Computed values

| Crystal | Symmetry | Case | Method | Remark | Result |
|---|---|---|---|---|---|
| Ta2WMn(110) | No. 123 | 11.0 Å film | WC | - | density of states N(E) averaged over approximately EF ± 0.2 eV 0.866 states/eV per atom |
| Hf3MnIr2(110) | No. 123 | 4.6 Å film | DFT-HSE06 | doubtful | density of states N(E) averaged over approximately EF ± 0.2 eV 0.635 states/eV per atom; spin polarization near the Fermi level -10.68 % |
| Sr3Bi2O(110) | No. 63 | 11.3 Å film | r2SCAN+D3(BJ) | doubtful | density of states N(E) averaged over approximately EF ± 0.2 eV 0.146 states/eV per atom |
| Ti4C | No. 166 | - | r2SCAN+D3(BJ)-ATM | - | density of states N(E) averaged over approximately EF ± 0.2 eV 0.997 states/eV per atom |